Simulation summary

According to DFT (r2SCAN), Fe_{Co} (site 2 of 4) in TaNbW2Co8 in P3m1, #156 (1 in every 24 substituted) has a lattice parameter along the a axis of 4.757 Å, a unit-cell parameter c of 7.729 Å, a ⟨d⟩ from the doped site to its 6 NNs of 2.388 Å and a per-atom volume change ΔV/V0 of 4.911 %.
According to DFT-PBEsol, I_{Br} in Cs2TlTiBr6 in I4/mmm, #139 (1 in every 18 substituted) has a lattice parameter along the a axis of 7.983 Å, a unit-cell parameter c of 11.44 Å, an average nearest-neighbor distance at the doped site of 2.805 Å and a per-atom volume change ΔV/V0 of 1.319 %.
According to DFT (r2SCAN), P_{Te} in Ag3GaTe4 in I-42m, #121 (1 in every 16 substituted) has a lattice parameter along the a axis of 6.194 Å, a unit-cell parameter c of 12.55 Å, a ⟨d⟩ from the doped site to its 4 NNs of 2.393 Å and a per-atom volume change ΔV/V0 of -2.397 %.
According to DFT (r2SCAN), Si_{Ge} (site 1 of 2) in GeS2 in Fdd2, #43 (1 in every 12 substituted) has a lattice parameter along the a axis of 11.12 Å, a b of 22.59 Å, a unit-cell parameter c of 8.002 Å, a ⟨d⟩ from the doped site to its 4 NNs of 2.141 Å and a per-atom volume change ΔV/V0 of -0.175 %.
According to DFT (r2SCAN), Hg3STe2 in Cm, #8 has a lattice parameter along the a axis of 7.740 Å, a b of 13.49 Å and a unit-cell parameter c of 7.368 Å.
According to hybrid DFT (HSE06), Cr_{Sc} (site 3 of 3) in monoclinic Sc2O3 (1 in every 12 substituted) has a lattice parameter along the a axis of 13.18 Å, a b of 3.170 Å, a unit-cell parameter c of 7.947 Å, a ⟨d⟩ from the doped site to its 6 NNs of 2.023 Å and a per-atom volume change ΔV/V0 of -1.533 %.
At the DFT (r2SCAN) level, YPtNi in P-62m, #189 shows a lattice parameter along the a axis of 6.833 Å, a unit-cell parameter c of 3.880 Å, a D_calc of 10.88 g/cm3, an average nearest-neighbor distance ⟨dNN⟩ of 2.629 Å and a shortest interatomic distance d_min of 2.567 Å.
At the DFT (r2SCAN) level, Zr_{Ca} in CaYPd6 in P4/mmm, #123 (1 in every 4 substituted) shows a lattice parameter along the a axis of 4.088 Å, a unit-cell parameter c of 8.139 Å, a ⟨d⟩ from the doped site to its 12 NNs of 2.829 Å and a per-atom volume change ΔV/V0 of -0.961 %.
At the DFT (r2SCAN) level, Zr_{Ti} (7-fold site) in Ti5Te4 in I4/m, #87 (1 in every 15 substituted) shows a lattice parameter along the a axis of 10.23 Å, a unit-cell parameter c of 3.780 Å, a ⟨d⟩ from the doped site to its 7 NNs of 2.910 Å and a per-atom volume change ΔV/V0 of 1.359 %.
At the DFT (r2SCAN) level, Y2Ni2Ga in Immm, #71 shows a lattice parameter along the a axis of 4.173 Å, a b of 5.333 Å, a unit-cell parameter c of 8.242 Å, a D_calc of 6.607 g/cm3, an average nearest-neighbor distance ⟨dNN⟩ of 2.634 Å and an average bond length from Ga to its 4 closest atoms of 2.527 Å.
According to DFT (r2SCAN), S_{O} in rutile IrO2 (1 in every 16 substituted) has a lattice parameter along the a axis of 4.551 Å, a unit-cell parameter c of 3.191 Å, a ⟨d⟩ from the doped site to its 3 NNs of 2.116 Å and a per-atom volume change ΔV/V0 of 3.770 %.
According to DFT (r2SCAN), CaNi6As4 in P-6m2, #187 has a lattice parameter along the a axis of 6.835 Å and a unit-cell parameter c of 3.717 Å.